DFT results

crystal, space group, case, theory, remark, result
TiF, -, "oxygen atom occupying a fluorine lattice site (OF) in a sheet, 1 in every 18 substituted", r2SCAN, -, density of states N(E) averaged over approximately E_F ± 0.4 eV 0.191 states/eV per atom
cubic TaC, -, "arsenic atom occupying a tantalum lattice site (AsTa), 1 in every 27 substituted", N12-SX, -, density of states N(E) averaged over approximately E_F ± 0.4 eV 0.205 states/eV per atom
TiNi2Al5, P2/m, "In substituting for Al (site 3 of 4), 1 in 20", BEEF-vdW, -, density of states N(E) averaged over approximately E_F ± 0.4 eV 0.617 states/eV per atom
Fe2B2O5, #2, "neutral iron-on-boron antisite defect (FeB) (site 1 of 2), supercell size: 36 atoms", SOGGA11, -, density of states N(E) averaged over approximately E_F ± 0.4 eV 0.386 states/eV per atom; spin polarisation of the electronic states near the Fermi level -75.78 %; total spin moment per cell 36.99 μ_B; maximum local spin moment 3.791 μ_B
Cu2Fe4Ti5Zr, #139, -, MS2, -, density of states N(E) averaged over approximately E_F ± 0.4 eV 0.656 states/eV per atom
CoRuSc4, #97, "neutral cobalt vacancy (VCo), supercell size: 24 atoms", BEEF-vdW, -, density of states N(E) averaged over approximately E_F ± 0.4 eV 1.133 states/eV per atom
In3RhIr2Ti2Zr, #38, -, r2SCAN+SOC, "doubtful: the average over energy may be far from the value at the Fermi level itself, and can even change the other way", density of states N(E) averaged over approximately E_F ± 0.4 eV 0.468 states/eV per atom
BaNbP2O8, C2/m, -, HISS, -, density of states N(E) averaged over approximately E_F ± 0.4 eV 0.186 states/eV per atom
Hf4SiN3, #194, -, optB88-vdW, "doubtful: the k-mesh, or the interpolation on it, may be too coarse", density of states N(E) averaged over approximately E_F ± 0.4 eV 0.368 states/eV per atom
Sn2S3Te, Pm, "Ge substituting for Sn (site 2 of 4), 1 in 8", r2SCAN+D3(BJ), -, density of states N(E) averaged over approximately E_F ± 0.4 eV 0.168 states/eV per atom
Al2Ni3Ca, #191, "zirconium atom occupying a calcium lattice site (ZrCa), 1 in every 6 substituted", PBEsol, -, density of states N(E) averaged over approximately E_F ± 0.4 eV 0.496 states/eV per atom
hcp Y, -, "substitutional scandium atom (ScY), 1 in every 36 substituted", PBEsol, -, density of states N(E) averaged over approximately E_F ± 0.4 eV 1.643 states/eV per atom
Ti5NbAl2C4, P-3m1, -, LDA, -, density of states N(E) averaged over approximately E_F ± 0.4 eV 0.349 states/eV per atom
NbVO4, #51, -, HSE06, doubtful: the result may owe much to the strain of another method's geometry, density of states N(E) averaged over approximately E_F ± 0.4 eV 0.176 states/eV per atom; spin polarisation of the electronic states near the Fermi level 49.02 %; maximum local spin moment 1.273 μ_B
AgFrF5, #12, "neutral fluorine vacancy (VF) (site 2 of 3), supercell size: 28 atoms", r2SCAN, doubtful, density of states N(E) averaged over approximately E_F ± 0.4 eV 0.184 states/eV per atom
SnCuPd2, #123, "lead atom occupying a tin lattice site (PbSn), with 25% lead", PBEsol, -, density of states N(E) averaged over approximately E_F ± 0.4 eV 0.393 states/eV per atom